- pristine Cu(111) compared with an amorphous Si3N4 surface carrying 4.3 NH2 and 4.3 NH groups per nm², initial uptake of pentakis(dimethylamido)tantalum with no inhibitor, precursor pressure at the surface 10 Pa: transition-state theory on rev-vdW-DF2//r2SCAN+rVV10 (no better than guessing on published processes) (remark: this method missed its lab check on sticking probabilities; first steps on ideal surfaces, not a film's selectivity; one patch of a glass that a learned potential made; the slab has a lower form; this approach missed its lab check on selectivity; uptake on Cu(111) may be too high) log10 of the Cu(111)/Si3N4 uptake rate ratio at 150 °C 4.1, log10 of the Cu(111)/Si3N4 uptake rate ratio at 250 °C 3.7, log10 of the Cu(111)/Si3N4 uptake rate ratio at 350 °C 3.4